DFT results

At the DFT (PBEsol) level, neutral antisite carbon on the aluminum sublattice (15-fold site) in Ta3CrAl2C2 (space group P3m1) (32-atom supercell) shows an electronic density of states near the Fermi level (within about 0.4 eV) of 0.487 states/eV per atom.
According to DFT (r2SCAN), Cs3Ag2I (space group C2/c) has a directional harmonic mean hole mass ⟨1/mh*⟩⁻¹ of 0.948 m₀.
At the B3LYP level, nitrogen incorporated on the oxygen sublattice (6-fold site) in Rb2LaNb2O7Cl (space group P4/mmm) (N doping level: 14.3%) shows a calculated maximum gap around the Fermi energy of 0.484 eV and a M_tot per cell of 1 Bohr magnetons.
According to N12-SX, the (010) surface of Bi2S2Se (space group Immm) (11.1 Å film) has a calculated direct gap Eg,dir of 1.727 eV.
At the DFT (PBEsol) level, the (001) face of Cr4SnS8 (space group F-43m) (thickness t = 15.0 Å) shows a workfunction of 5.00 eV.
According to hybrid DFT (HSE06), the neutral aluminum self-interstitial in In2Al4P5Sb (space group P3m1) (pure-element reservoirs, 36-atom supercell) (remark: doubtful: it includes the strain energy of another functional's geometry) has a formation energy of 3.19 eV.
According to hybrid DFT (HSE06), cadmium incorporated on the indium sublattice (site 2 of 2) in In3AlSb4 (space group I-42m) (1 out of 12) has a substitution energy E_sub of 0.80 eV.
According to hybrid DFT (HSE06), InGa6P5As2 (space group R3m) has a calculated maximum gap around the Fermi energy of 1.268 eV and a calculated energy separation between the highest filled and lowest empty states of 1.268 eV.
According to MACE-MPA-0 (machine-learned potential), SrAu8Ag3 (space group Cm) has an enthalpy of formation of -0.19 eV per atom.
At the hybrid DFT (HSE06) level, a neutral Cd-on-Te antisite (site 2 of 4) in Cd2STe (space group R3m) (48-atom cell) (remark: doubtful: the moment doesn't fit the electron count, so bands are partly filled on this k-mesh) shows a calculated energy separation between the highest filled and lowest empty states of 0.000 eV, a M_tot per cell of 1.5 Bohr magnetons and a highest spin magnetic moment among all atomic sites of 0.163 Bohr magnetons.
According to SOGGA, Zr2NbCN2 (space group P-3m1) has an electronic density of states near the Fermi level (within about 0.2 eV) of 0.315 states/eV per atom.
At the hybrid DFT (HSE06) level, In substituting for Ge in BeAg2GeS4 (space group I-4) (1 in 4) shows a calculated maximum gap around the Fermi energy of 2.480 eV and a calculated energy separation between the highest filled and lowest empty states of 0.000 eV.